Relaxed structures from a DFT study of a neutral Al atom on Si's site in clean Si(001)-2×1, with its top layer of As

They can include metastable forms and reference structures, such as a clean host or a free molecule. Learned potentials proposed many of the starting structures, and made any amorphous part.

A slab (AlAs16H32Si207, net moment 1 μB), relaxed in r2SCAN+rVV10 with the first 64 atoms held:
256
Lattice="15.3748 0 0 0 15.3748 0 0 0 32.5" pbc="T T F"
H 1.133 1.922 6
H 2.711 1.922 6
H 4.977 1.922 6
H 6.554 1.922 6
H 8.82 1.922 6
H 10.398 1.922 6
H 12.664 1.922 6
H 14.242 1.922 6
H 1.133 5.766 6
H 2.711 5.766 6
H 4.977 5.766 6
H 6.554 5.766 6
H 8.82 5.766 6
H 10.398 5.766 6
H 12.664 5.766 6
H 14.242 5.766 6
H 1.133 9.609 6
H 2.711 9.609 6
H 4.977 9.609 6
H 6.554 9.609 6
H 8.82 9.609 6
H 10.398 9.609 6
H 12.664 9.609 6
H 14.242 9.609 6
H 1.133 13.453 6
H 2.711 13.453 6
H 4.977 13.453 6
H 6.554 13.453 6
H 8.82 13.453 6
H 10.398 13.453 6
H 12.664 13.453 6
H 14.242 13.453 6
Si 0 1.922 6.968
Si 3.844 1.922 6.968
Si 7.687 1.922 6.968
Si 11.531 1.922 6.968
Si 0 5.766 6.968
Si 3.844 5.766 6.968
Si 7.687 5.766 6.968
Si 11.531 5.766 6.968
Si 0 9.609 6.968
Si 3.844 9.609 6.968
Si 7.687 9.609 6.968
Si 11.531 9.609 6.968
Si 0 13.453 6.968
Si 3.844 13.453 6.968
Si 7.687 13.453 6.968
Si 11.531 13.453 6.968
Si 0 0 8.327
Si 3.844 0 8.327
Si 7.687 0 8.327
Si 11.531 0 8.327
Si 0 3.844 8.327
Si 3.844 3.844 8.327
Si 7.687 3.844 8.327
Si 11.531 3.844 8.327
Si 0 7.687 8.327
Si 3.844 7.687 8.327
Si 7.687 7.687 8.327
Si 11.531 7.687 8.327
Si 0 11.531 8.327
Si 3.844 11.531 8.327
Si 7.687 11.531 8.327
Si 11.531 11.531 8.327
Si 5.765 -0.001 9.689
Si 9.608 -0.001 9.681
Si 1.923 3.843 9.682
Si 5.765 3.843 9.69
Si 9.609 3.843 9.681
Si 13.454 3.842 9.689
Si 1.923 7.687 9.682
Si 5.765 7.687 9.69
Si 9.609 7.687 9.681
Si 13.454 7.687 9.689
Si 1.922 11.533 9.679
Si 5.765 11.531 9.689
Si 9.608 11.531 9.68
Si 13.455 11.534 9.686
Si 1.922 15.373 9.679
Si 13.455 15.371 9.686
Si 1.918 1.92 11.034
Si 9.608 1.92 11.035
Si 13.456 1.916 11.044
Si 1.921 5.765 11.039
Si 9.609 5.765 11.037
Si 1.916 9.611 11.033
Si 9.607 9.61 11.035
Si 13.455 9.614 11.044
Si 1.917 13.453 11.037
Si 9.605 13.452 11.037
Si 5.765 1.921 11.051
Si 5.766 5.765 11.052
Si 13.452 5.765 11.051
Si 5.764 9.609 11.051
Si 5.762 13.452 11.052
Si 13.448 13.452 11.052
Si 0.008 1.918 12.403
Si 3.832 1.915 12.4
Si 7.695 1.922 12.405
Si 11.528 1.912 12.392
Si 0.01 5.764 12.406
Si 3.839 5.764 12.409
Si 7.696 5.764 12.406
Si 11.523 5.764 12.404
Si 0.007 9.61 12.402
Si 3.83 9.615 12.398
Si 7.694 9.607 12.405
Si 11.527 9.616 12.391
Si 0.004 13.452 12.403
Si 3.83 13.453 12.403
Si 7.692 13.452 12.405
Si 11.516 13.452 12.404
Si 11.521 3.829 13.746
Si 11.52 7.7 13.746
Si 7.694 0 13.764
Si 11.508 -0.001 13.762
Si 0.011 3.84 13.763
Si 3.819 3.835 13.759
Si 7.704 3.843 13.766
Si 0.009 7.688 13.762
Si 3.817 7.696 13.757
Si 7.703 7.685 13.765
Si 0.005 11.531 13.763
Si 3.82 11.532 13.764
Si 7.693 11.529 13.764
Si 11.507 11.53 13.762
Si 0.006 15.373 13.763
Si 3.821 15.373 13.765
Si 5.764 3.833 15.093
Si 9.628 3.84 15.138
Si 13.45 3.84 15.09
Si 5.761 7.694 15.09
Si 9.626 7.687 15.138
Si 13.448 7.686 15.09
Si 5.756 11.53 15.094
Si 13.443 11.528 15.091
Si 5.758 15.373 15.095
Si 13.443 15.372 15.091
Si 9.6 0.001 15.154
Si 1.919 3.84 15.158
Si 1.918 7.685 15.157
Si 1.912 11.529 15.153
Si 9.599 11.526 15.154
Si 1.913 15.372 15.153
Si 5.755 1.916 16.448
Si 13.44 1.919 16.438
Si 5.678 5.765 16.398
Si 13.456 5.763 16.436
Si 5.753 9.612 16.446
Si 13.438 9.607 16.438
Si 5.752 13.451 16.441
Si 13.439 13.451 16.439
Si 1.91 1.917 16.527
Si 9.592 1.925 16.524
Si 1.901 5.763 16.53
Si 9.642 5.764 16.479
Si 1.908 9.61 16.527
Si 9.59 9.602 16.524
Si 1.909 13.451 16.526
Si 9.594 13.451 16.523
Si 3.875 1.918 17.845
Si 11.56 1.917 17.837
Si 15.315 1.917 17.841
Si 3.864 5.762 17.85
Si 11.58 5.761 17.819
Si 15.319 5.762 17.844
Si 3.874 9.606 17.844
Si 11.558 9.606 17.837
Si 15.314 9.606 17.84
Si 3.875 13.45 17.843
Si 7.628 13.45 17.844
Si 11.56 13.449 17.839
Si 15.315 13.449 17.841
Si 7.632 1.895 17.86
Al 7.654 5.762 17.862
Si 7.63 9.63 17.858
Si 3.889 3.837 19.209
Si 7.564 3.78 19.234
Si 11.564 3.844 19.188
Si 15.288 3.839 19.201
Si 3.888 7.689 19.208
Si 7.562 7.746 19.233
Si 11.563 7.679 19.188
Si 15.287 7.685 19.201
Si 3.889 11.529 19.204
Si 7.6 11.545 19.203
Si 11.575 11.527 19.197
Si 15.292 11.528 19.201
Si 3.89 15.371 19.205
Si 7.601 15.355 19.203
Si 11.576 15.371 19.197
Si 15.293 15.371 19.201
Si 1.899 3.837 20.43
Si 9.58 3.827 20.423
Si 1.898 7.686 20.429
Si 9.578 7.693 20.422
Si 1.902 11.527 20.43
Si 9.59 11.527 20.427
Si 1.902 15.37 20.43
Si 9.591 15.369 20.428
Si 5.733 3.814 20.717
Si 13.423 3.838 20.678
Si 5.732 7.709 20.716
Si 13.421 7.684 20.678
Si 5.743 11.528 20.696
Si 13.43 11.527 20.683
Si 5.743 15.37 20.696
Si 13.431 15.37 20.683
Si 1.9 1.916 21.736
Si 9.591 1.914 21.735
Si 1.897 5.762 21.73
Si 9.57 5.761 21.712
Si 1.899 9.607 21.736
Si 9.589 9.607 21.734
Si 1.897 13.449 21.734
Si 9.587 13.448 21.732
Si 5.725 1.905 22.127
Si 13.427 1.918 22.092
Si 5.736 5.762 22.099
Si 13.422 5.761 22.087
Si 5.724 9.619 22.126
Si 13.426 9.604 22.092
Si 5.736 13.449 22.107
Si 13.428 13.448 22.093
Si 0.145 5.761 23.249
Si 11.322 5.76 23.24
Si 0.147 1.916 23.254
Si 3.631 1.905 23.28
Si 7.839 1.913 23.258
Si 11.336 1.91 23.261
Si 3.639 5.761 23.262
Si 7.836 5.76 23.252
Si 0.146 9.606 23.254
Si 3.63 9.617 23.28
Si 7.838 9.607 23.258
Si 11.335 9.609 23.26
Si 0.146 13.448 23.254
Si 3.635 13.448 23.27
Si 7.84 13.448 23.259
Si 11.334 13.447 23.258
As 0.607 3.84 24.68
As 3.16 3.84 24.691
As 8.309 3.839 24.681
As 10.86 3.841 24.672
As 0.607 7.682 24.68
As 3.159 7.682 24.691
As 8.309 7.682 24.681
As 10.86 7.679 24.672
As 0.598 11.528 24.686
As 3.15 11.533 24.702
As 8.311 11.527 24.687
As 10.867 11.529 24.687
As 0.599 15.368 24.686
As 3.151 15.363 24.702
As 8.312 15.368 24.687
As 10.867 15.365 24.688

A slab (AlAs16H32Si207, net moment 1 μB), relaxed in r2SCAN+rVV10 with the first 64 atoms held:
256
Lattice="15.3748 0 0 0 15.3748 0 0 0 32.5" pbc="T T F"
H 1.133 1.922 6
H 2.711 1.922 6
H 4.977 1.922 6
H 6.554 1.922 6
H 8.82 1.922 6
H 10.398 1.922 6
H 12.664 1.922 6
H 14.242 1.922 6
H 1.133 5.766 6
H 2.711 5.766 6
H 4.977 5.766 6
H 6.554 5.766 6
H 8.82 5.766 6
H 10.398 5.766 6
H 12.664 5.766 6
H 14.242 5.766 6
H 1.133 9.609 6
H 2.711 9.609 6
H 4.977 9.609 6
H 6.554 9.609 6
H 8.82 9.609 6
H 10.398 9.609 6
H 12.664 9.609 6
H 14.242 9.609 6
H 1.133 13.453 6
H 2.711 13.453 6
H 4.977 13.453 6
H 6.554 13.453 6
H 8.82 13.453 6
H 10.398 13.453 6
H 12.664 13.453 6
H 14.242 13.453 6
Si 0 1.922 6.968
Si 3.844 1.922 6.968
Si 7.687 1.922 6.968
Si 11.531 1.922 6.968
Si 0 5.766 6.968
Si 3.844 5.766 6.968
Si 7.687 5.766 6.968
Si 11.531 5.766 6.968
Si 0 9.609 6.968
Si 3.844 9.609 6.968
Si 7.687 9.609 6.968
Si 11.531 9.609 6.968
Si 0 13.453 6.968
Si 3.844 13.453 6.968
Si 7.687 13.453 6.968
Si 11.531 13.453 6.968
Si 0 0 8.327
Si 3.844 0 8.327
Si 7.687 0 8.327
Si 11.531 0 8.327
Si 0 3.844 8.327
Si 3.844 3.844 8.327
Si 7.687 3.844 8.327
Si 11.531 3.844 8.327
Si 0 7.687 8.327
Si 3.844 7.687 8.327
Si 7.687 7.687 8.327
Si 11.531 7.687 8.327
Si 0 11.531 8.327
Si 3.844 11.531 8.327
Si 7.687 11.531 8.327
Si 11.531 11.531 8.327
Si 1.922 0.003 9.681
Si 5.765 0.003 9.69
Si 9.61 -0.001 9.681
Si 13.454 0.002 9.69
Si 1.922 3.848 9.681
Si 5.759 3.84 9.681
Si 9.615 3.838 9.674
Si 13.452 3.847 9.69
Si 1.922 7.69 9.682
Si 5.766 7.689 9.692
Si 9.607 7.686 9.687
Si 13.452 7.689 9.691
Si 1.922 11.534 9.681
Si 5.758 11.541 9.681
Si 9.613 11.535 9.677
Si 13.452 11.531 9.691
Si 1.926 1.926 11.037
Si 9.613 1.921 11.039
Si 1.925 5.769 11.039
Si 5.768 5.752 11.043
Si 9.609 5.75 11.031
Si 1.923 9.613 11.038
Si 5.766 9.625 11.043
Si 9.608 9.615 11.038
Si 1.925 13.456 11.037
Si 9.612 13.452 11.041
Si 5.771 1.924 11.054
Si 13.457 1.924 11.052
Si 13.451 5.768 11.056
Si 13.45 9.61 11.056
Si 5.77 13.456 11.055
Si 13.456 13.455 11.052
Si 0.014 1.927 12.404
Si 3.839 1.928 12.404
Si 7.701 1.912 12.409
Si 11.527 1.926 12.405
Si 7.692 5.721 12.374
Si 0.01 5.771 12.404
Si 3.84 5.773 12.402
Si 11.518 5.774 12.408
Si 0.009 9.613 12.404
Si 3.836 9.615 12.403
Si 11.518 9.607 12.411
Si 7.685 9.672 12.376
Si 0.013 13.457 12.404
Si 3.838 13.459 12.404
Si 7.7 13.47 12.41
Si 11.527 13.455 12.406
Si 0.021 0.005 13.763
Si 3.837 0.006 13.764
Si 7.71 0.004 13.77
Si 11.525 0.004 13.764
Si 0.021 3.849 13.763
Si 7.713 3.833 13.753
Si 11.524 3.849 13.763
Si 3.838 3.851 13.763
Si 0.02 7.692 13.765
Si 3.814 7.694 13.771
Al 7.728 7.685 13.776
Si 11.539 7.689 13.782
Si 0.02 11.535 13.764
Si 3.837 11.536 13.763
Si 7.711 11.55 13.76
Si 11.523 11.533 13.765
Si 5.772 0.01 15.096
Si 13.461 0.006 15.094
Si 5.777 3.855 15.089
Si 13.461 3.851 15.093
Si 5.704 7.706 15.123
Si 13.471 7.694 15.093
Si 5.772 11.541 15.094
Si 13.459 11.537 15.094
Si 1.929 0.008 15.153
Si 9.62 0.007 15.157
Si 1.93 3.851 15.151
Si 9.617 3.857 15.152
Si 1.913 7.696 15.151
Si 9.671 7.697 15.202
Si 1.928 11.54 15.152
Si 9.617 11.532 15.156
Si 5.777 1.934 16.439
Si 13.464 1.929 16.44
Si 5.776 5.775 16.442
Si 13.468 5.771 16.442
Si 5.769 9.621 16.45
Si 13.467 9.616 16.442
Si 5.776 13.461 16.441
Si 13.464 13.459 16.441
Si 1.932 1.93 16.524
Si 9.624 1.933 16.523
Si 1.937 5.772 16.523
Si 9.65 5.77 16.541
Si 1.935 9.618 16.525
Si 9.649 9.618 16.544
Si 1.932 13.461 16.525
Si 9.623 13.456 16.524
Si 3.899 1.932 17.841
Si 7.657 1.934 17.838
Si 11.59 1.931 17.844
Si 15.342 1.93 17.841
Si 3.898 5.767 17.848
Si 7.663 5.778 17.832
Si 15.344 5.772 17.841
Si 7.661 9.617 17.834
Si 15.343 9.621 17.842
Si 3.898 13.464 17.843
Si 7.656 13.461 17.84
Si 11.589 13.462 17.845
Si 15.341 13.462 17.842
Si 11.602 5.76 17.86
Si 3.893 9.631 17.854
Si 11.601 9.633 17.862
Si 3.922 0.011 19.201
Si 7.638 0.01 19.197
Si 11.611 0.009 19.202
Si 15.324 0.009 19.201
Si 3.922 3.848 19.207
Si 11.622 3.844 19.215
Si 7.641 3.857 19.195
Si 15.326 3.85 19.202
Si 3.929 7.697 19.198
Si 7.642 7.697 19.195
Si 11.617 7.696 19.202
Si 15.328 7.696 19.198
Si 3.919 11.549 19.211
Si 7.64 11.537 19.196
Si 11.622 11.549 19.217
Si 15.325 11.542 19.203
Si 1.935 0.011 20.428
Si 9.624 0.011 20.426
Si 1.934 3.851 20.432
Si 9.626 3.853 20.426
Si 1.939 7.698 20.426
Si 9.627 7.697 20.424
Si 1.932 11.546 20.435
Si 9.626 11.542 20.427
Si 5.782 0.011 20.685
Si 13.469 0.01 20.691
Si 13.476 3.847 20.699
Si 5.785 3.854 20.685
Si 5.786 7.697 20.684
Si 13.471 7.697 20.69
Si 5.784 11.542 20.687
Si 13.475 11.548 20.7
Si 1.938 1.93 21.735
Si 9.625 1.932 21.731
Si 1.941 5.776 21.73
Si 9.628 5.776 21.729
Si 1.941 9.619 21.731
Si 9.628 9.619 21.728
Si 1.938 13.468 21.737
Si 9.626 13.464 21.731
Si 5.785 1.932 22.095
Si 13.474 1.927 22.107
Si 5.785 5.776 22.095
Si 13.473 5.775 22.1
Si 5.786 9.619 22.095
Si 13.473 9.619 22.1
Si 5.785 13.464 22.096
Si 13.474 13.468 22.107
Si 0.196 1.93 23.266
Si 3.689 1.932 23.256
Si 7.881 1.932 23.258
Si 11.371 1.931 23.258
Si 0.196 5.777 23.259
Si 3.689 5.776 23.255
Si 7.883 5.776 23.255
Si 11.373 5.776 23.256
Si 0.196 9.62 23.259
Si 3.689 9.619 23.255
Si 7.883 9.62 23.255
Si 11.373 9.619 23.256
Si 0.196 13.469 23.268
Si 3.689 13.465 23.256
Si 7.881 13.465 23.258
Si 11.371 13.465 23.258
As 0.672 0.012 24.695
As 3.226 0.011 24.687
As 8.348 0.011 24.686
As 10.902 0.011 24.686
As 0.668 3.856 24.686
As 3.221 3.854 24.683
As 8.35 3.855 24.684
As 10.903 3.854 24.684
As 0.669 7.698 24.685
As 3.222 7.698 24.683
As 8.351 7.698 24.683
As 10.904 7.698 24.683
As 0.669 11.541 24.686
As 3.222 11.541 24.683
As 8.35 11.541 24.683
As 10.903 11.541 24.683
